r2SCAN+rVV10 run on triclinic LuHfNbO₆ [P1̄] finished: magnetic moment = 0.00 μ_B/atom
r²SCAN run on CsNaO2 [P63/mmc] finished: magnetic moment = 0.00 μ_B/atom